We ran r2SCAN meta-GGA on KAg₂YCl₆ (No. 148) and found that its low-frequency dielectric constant is 6.6.